crystal  space group  case  method  remark  result
germanium  Fd-3m, cubic  slip by 1/2[1-10] on the (111) plane, in the shuffle set  HSE06 on r2SCAN geometries  not checked against measurements; the cell has little or no gap  γus (normal relaxation only) 1602 mJ/m²
monoclinic hafnium oxide  -  gold at an interstitial site (Au_{i}), net spin 0 μB at charge +1 and 1 μB at charge 0  r²SCAN  one charge is never the lowest (negative U); such barriers missed their lab check, and real ones can be far lower  non-radiative electron-capture barrier by Marcus theory, starting from charge state +1 0.02 eV